Computed values

formula; symmetry; system; theory; remark; result
incorporated water (one molecule, as H2O or two hydroxyls) in low-density InGaZnO4 glass (ρ = 5.53 g·cm⁻³); -; at a site beside a void where it rests at charge 0 as two hydroxyls, with O bonded to Ga at 1.94 Å, In at 2.27 Å, and O bonded to Zn at 1.94 Å, In at 2.09 Å, Fermi level at the conduction band minimum, against water vapour; HISS; "a learned potential made the glass; not checked against measurements, and a related check on crystals missed; without dispersion; one site in one model"; formation energy at charge 0 -1.74 eV
free-standing 1T-SnS2 monolayer with H at the S site; -; -; rev-vdW-DF2; -; stable charge state at midgap Fermi level 1 e
zinc-blende AlP; -; As replacing Al (As_{Al}), neutral charge state, defect density 1×10²⁰ cm⁻³; r²SCAN + T-matrix and Boltzmann transport; this method missed its lab check; "LTC at 300 K with a 20 nm boundary MFP 10.1 W/m·K; LTC at 300 K with a 100 nm boundary MFP 18.0 W/m·K; LTC at 300 K with a 1000 nm boundary MFP 26.1 W/m·K"
free pair of neutral helium and tin atoms; -; lowest state found, E(AB) − E(A) − E(B); scalar-relativistic ωB97M-V; not checked against measurements; "interaction energy ΔE_int at 0.35 Å 604.3 eV; interaction energy ΔE_int at 0.4 Å 427.6 eV; interaction energy ΔE_int at 0.45 Å 311.1 eV; interaction energy ΔE_int at 0.5 Å 232.6 eV; interaction energy ΔE_int at 0.6 Å 139.0 eV; interaction energy ΔE_int at 0.7 Å 87.56 eV"
diamond cubic Si; Fd-3m; Se on Si's site, charge +1, spin 1/2, about Td symmetry, nucleus: Si with 4 Si at 2.36 Å, 4.5 Å from the atom with the most spin, mean of 6 alike; DD-PBE0 on HSE06 geometries; -; spin-up minus spin-down electron count in the atom's Voronoi cell 0.000 electrons
gas-phase reaction IrCl(cod) → Ir(cod) + Cl; -; cod: 1,5-cyclooctadiene; ωB97M-V//PBE0-D3(BJ); not checked against measurements; "bond dissociation enthalpy at 298 K 451.6 kJ mol⁻¹; ΔG_r at 298 K and 1 bar 412 kJ mol⁻¹; ΔG_r at 500 K and 1 bar 383 kJ mol⁻¹; ΔG_r at 700 K and 1 bar 354 kJ mol⁻¹"
NO* on Ni(111); -; cell cross-section 0.85 nm^2; rev-vdW-DF2; -; "eΦ at an adsorbate coverage of 9.4 per nm² 6.40 eV; average Bader charge per adsorbate at a coverage of 9.4 nm⁻² -0.47 e; eΦ at an adsorbate coverage of 11.8 per nm² 6.45 eV; average Bader charge per adsorbate at a coverage of 11.8 nm⁻² -0.45 e; eΦ at an adsorbate coverage of 13.0 per nm² 6.46 eV; average Bader charge per adsorbate at a coverage of 13.0 nm⁻² -0.44 e"
Cu; #225; suspended (111)-oriented film, 3.1 nm in thickness,, 15-atomic-layer-thick film; RPBE on rescaled r²SCAN geometries; not checked against measurements; "excess energy with respect to bulk at 0 K 0.053 eV/atom; excess energy per unit nominal surface area at 0 K 1.10 J m⁻²"
free pair of neutral barium and tungsten atoms; -; most stable electronic state found within the spin-unrestricted approach; scalar-relativistic LDA; unlike r2SCAN's; "net unpaired electron count at an internuclear distance of 0.7 Å 4; net unpaired electron count at an internuclear distance of 1.5 Å 2; net unpaired electron count at an internuclear distance of 1.6 Å 2; net unpaired electron count at an internuclear distance of 1.8 Å 2; net unpaired electron count at an internuclear distance of 2 Å 2"
a-Ta2O5 (4.7 OH/nm²); -; dicarbonyl(cyclopentadienyl)(ethyl)ruthenium adsorbed, simulation cell cross-section 1.27 nm²; transition-state theory on optB88-vdW//r²SCAN+rVV10; "not checked against measurements; one patch of a glass that a learned potential made; the slab has a lower form"; "Arrhenius E_des for intact molecular desorption at 250 °C 1.20 eV; log10[k_des,mol (s⁻¹)] at 150 °C 4.1; log10[k_des,mol (s⁻¹)] at 250 °C 6.8; log10[k_des,mol (s⁻¹)] at 350 °C 8.7; log10[k_des,mol (s⁻¹)] at 450 °C 10.0"
N at the coincidence interface of Mo(110) with N-terminated wurtzite AlN(000-1); -; area per solute 0.84 nm², supercell with 6:5 surface cells, rotation angle 19.5°, in-plane strains in AlN of 1.4% and -0.6%; DFT (PBEsol); "the same calculation in r2SCAN missed its lab check; an idealized interface, with no sites tried inside the AlN"; change in ideal work of separation per segregant atom, Rice-Wang thermodynamic model, segregant on the Mo fracture surface (negative if embrittling) -0.90 eV
free pair of neutral oxygen and tungsten atoms; -; lowest state found, E(AB) − E(A) − E(B); scalar-relativistic r²SCAN; not checked against measurements; "interaction energy ΔE_int at 0.5 Å 865.5 eV; interaction energy ΔE_int at 0.6 Å 471.0 eV; interaction energy ΔE_int at 0.7 Å 260.2 eV"
an isolated pair of neutral Ga and Lu atoms; -; lowest electronic state found, positive if the Lu end is positive; scalar-relativistic r²SCAN; -; μ(R = 2.4 Å) 1.84 D
interstitial hydrogen close to the interface of SiO2 with the (001) face of silicon (model 2); -; bonded to 2 Si (charge +1) or 1 Si (charge -1), 0.1 Å into Si from interface 2; r2SCAN meta-GGA; "one site in one model; includes a wider rearrangement of the stack; the same calculation in HSE06 missed its lab check"; (+1/0) charge transition level above the Si VBM 0.65 eV
wurtzite AlN with Sc on 50% of the cation sites; -; (0001) film at -3% biaxial strain, one quasi-random Al24Sc24N48 cell; r²SCAN+rVV10; not checked against measurements; "a 3.283 Å; c 5.102 Å"
CoCp2 adsorbed on amorphous HfO2 with 6.7 OH per nm²; -; coverage 0.84 per nm², intact; HSE06-D3//r²SCAN+rVV10; "not checked against measurements; one small patch, and a learned potential made the glass"; adsorbate binding energy E_b (more negative = stronger binding) -1.26 eV
a-In–Ga–Zn–O with cation ratio In:Ga:Zn = 10:1:1; -; In atom (bonded to 6 O at 2.11 to 2.62 Å), no defects, quench #3; r²SCAN with semicore states; "such values missed their lab check, which had only other elements; a learned potential made the glass; the sign means little, as η is near 1"; C_Q(¹¹⁵In) -123 MHz
aqueous conversion of Si(NH2)3(NHCH3) and H3PO4 into CH3(NH2) and Si(NH2)3(OP(O)(OH)2); -; 1 mol dm⁻³ in pure water, undissociated forms, no explicit solvent; PBE0-D3(BJ)/SMD//B3LYP-D4; checked against only a few measurements; free-energy change ΔG from reactants to products at 25 °C -94.1 kJ mol⁻¹
gas-phase MnI(CO)2⁺ production via e⁻ + MnI(CO)3 → MnI(CO)2⁺ + CO + 2e⁻; -; -; ωB97M-V//ωB97X-D3(BJ); "not checked against measurements; far from the other functionals; a ground state's spin is unsure"; minimum energy thermochemically required for the reaction at 0 K 7.43 eV
SiO2 on the {0001} faces of 4H-SiC; -; "Si atom (bonded to 3 O at 1.62 to 1.65 Å; 1.4 Å from the defect's centre; 3.1 Å into the amorphous SiO2 from the interface at the C face (000-1) of 4H-SiC) at an O vacancy (charge 0; 3.8 Å into the amorphous SiO2 from the interface at the C face (000-1) of 4H-SiC) in a stack"; HSE06 hybrid DFT; one small model of the interface; IAO partial charge on Si in the ground state 1.41 e
Se(SiMe3)2 adsorbed on α-cristobalite SiO2(101) with 4.9 single silanols per nm²; -; not dissociated, surface concentration 0.61E14 cm-2; ωB97M-V//r²SCAN+rVV10; the same calculation in r2SCAN+rVV10 missed its lab check; adsorbate binding energy E_b (more negative = stronger binding) -0.84 eV
amorphous MoO3 with 4.1 × 10¹⁴ OH/cm² (model of Mo native oxide); -; reaction RuO4 → RuO4 (which only trades O with the surface, and is left with no bond to it), supercell area 1.46 nm², p_gas = 10 Pa; transition-state theory on rev-vdW-DF2//r²SCAN+rVV10; "this method missed its lab check on sticking probabilities; an upper limit; from a constrained structure, not a true saddle; one patch of a glass that a learned potential made; with estimated vibrations"; "activation energy of the reaction from the adsorbed state, from the local Arrhenius slope at 250 °C 1.02 eV; base-10 logarithm of the unimolecular rate constant from the adsorbed state in s⁻¹ at 250 °C 3.4; log₁₀ of the forward reaction rate per surface site (s⁻¹) at 250 °C, back reaction ignored -5.7"
interstitial H in non-crystalline In-Zn oxide of metal ratio In:Zn = 1:1; -; simulation cell of 162 atoms, sample ID 7; HSE06 + transition-state theory with r²SCAN prefactors; "a learned potential made the glass; the activation energy is too high, to judge by measurements"; "base-10 logarithm of the defect diffusivity in cm²/s at 100 °C in the +1 charge state -16.8; base-10 logarithm of the defect diffusivity in cm²/s at 200 °C in the +1 charge state -13.6; base-10 logarithm of the defect diffusivity in cm²/s at 300 °C in the +1 charge state -11.5; base-10 logarithm of the defect diffusivity in cm²/s at 400 °C in the +1 charge state -10.0"
HBr adsorbed on bare θ-TaN(0001), ending in Ta; -; coverage 1.12 per nm², intact; r²SCAN+rVV10; "the surface is metastable, as it has a lower form; at best metastable, as a reacted form is lower in r2SCAN+rVV10"; "net atoms-in-molecules (Bader) charge on the adsorbate -0.07 e; Δφ upon adsorption -0.74 eV"
amorphous gallium zinc oxide with an atomic Ga:Zn ratio of 5:1; -; O atom (bonded to 3 Ga at 1.83 to 1.97 Å), no defects, quench #2; HSE06 on r²SCAN geometries; "such values missed their lab check; a learned potential made the glass"; C_Q(¹⁷O) 5.16 MHz
hexagonal La2O3; P-3m1; Al on La's site, charge +1, spin 1/2, about Cs symmetry, nucleus: La with 7 O at 2.35 to 2.74 Å, 2.74 Å from the atom with the most spin, mean of 2 alike; r²SCAN on HSE06 geometries; the isotropic part lacks core polarization; "¹³⁹La isotropic hyperfine coupling constant -16.9 MHz; axial component T of the ¹³⁹La A-tensor (A∥ = a_iso + 2T) -1.03 MHz"
a-In–Ga–Zn–O with cation ratio In:Ga:Zn = 5:1:6; -; "H atom (neighbours Zn at 1.78 Å (which has 4 O), Zn at 1.91 Å (4 O), In at 2.09 Å (5 O), Zn at 2.15 Å (5 O); nearest O at 2.14 and 2.27 Å) with the most spin in its sphere at interstitial H (charge 0; as H on metal; nearest metals Zn at 1.8 Å, Zn at 1.9 Å, In at 2.1 Å, Zn at 2.1 Å and In at 3.2 Å)"; HSE06 on r²SCAN geometries; "a learned potential made the glass; the structure isn't a minimum in HSE06; this form is never the stable one in HSE06"; "one-third of the trace of the ¹H hyperfine tensor 778 MHz; ¹H hyperfine coupling tensor principal component (smallest in magnitude) 774 MHz; ¹H hyperfine interaction along the principal axis of second-strongest coupling 779 MHz; principal ¹H hyperfine coupling constant of greatest magnitude 782 MHz"
amorphous phase of Si3N4; -; reaction Si-N + NH3 → Si-NH2 + H-N of one molecule with one Si-N bond, single 1.8 Å bond picked for low TS energy, attacked Si 4-fold coordinated by N, leaving N 3-fold coordinated by Si with its other bonds at 114° and 115° to this one; r²SCAN+rVV10; "barely checked against measurements; a learned potential made the glass; other bonds change too; probably about 0.2 eV too low, to judge by coupled cluster on molecules; the attacked bond doesn't fully break"; transition-state energy relative to the gas-phase molecule and pristine glass 0.91 eV
N_2O≡Si dangling bond near the Si(001)/Si2N2O interface; -; 3.5 Å into the amorphous Si2N2O from interface 1, total charge 0, reaction: Si-H + H2O → Si-OH + H2; RPBE + transition-state theory with a kT/h prefactor; "one path at one site in one model; not checked against measurements"; "log10 of the zero-point-energy-corrected forward reaction frequency in Hz (s⁻¹) at 125 °C -4.7; log10 of the zero-point-energy-corrected forward reaction frequency in Hz (s⁻¹) at 400 °C 2.7; base-10 logarithm of the reverse rate constant (s⁻¹) including zero-point energy at 125 °C -6.6; base-10 logarithm of the reverse rate constant (s⁻¹) including zero-point energy at 400 °C 1.6"
RuAl; #221; Al interstitial (Al_{i}), displacing one Ru atom from its lattice site; r²SCAN + dilute-defect thermodynamics; "not checked against measurements; may not be converged with the cell's size; may depend on the cell's size"; effective E_f of the defect in stoichiometric material at low T 5.36 eV
NiSi; #62; Cu in solid solution, chemical-potential range limited by precipitation of the pure elements or by vacancies forming spontaneously, without other compounds as competing phases; RPBE on r²SCAN geometries; not checked against measurements; "activation energy for interstitial diffusion at equilibrium under Ni-rich conditions, referenced to the most stable site 3.04 eV; activation energy for interstitial diffusion at equilibrium under Si-rich conditions, referenced to the most stable site 2.66 eV"
*C2H4 → *CH2CH + *H on the Co/Si-terminated CoSi2(110) facet; -; -; harmonic transition-state theory on rev-vdW-DF2; this method missed its lab check on barriers; "log10 of the forward rate coefficient in s⁻¹ at 200 °C 2.6; log10 of the forward rate coefficient in s⁻¹ at 300 °C 4.4; log10 of the forward rate coefficient in s⁻¹ at 400 °C 5.7; log10 of the backward rate constant in site⁻¹ s⁻¹ at 300 °C and unit coverages 6.1; log10 of the reaction probability per incident gas molecule at 300 °C -0.8"